- tantalum(III) nitride [Fm-3m], unsupported 0.88-nm-thick nanosheet with (100) faces, made, 4 atomic layers, 300 K, current along [001]: PBEsol + non-self-consistent spin-orbit coupling on rescaled r2SCAN geometries (remark: not checked against measurements) ballistic conductance per unit width at E − E_F = -0.2 eV 13.7 G₀/nm, ballistic conductance per unit width at E − E_F = -0.1 eV 13.7 G₀/nm, ballistic conductance per unit width at E − E_F = +0.1 eV 14.4 G₀/nm, ballistic conductance per unit width at E − E_F = +0.2 eV 14.5 G₀/nm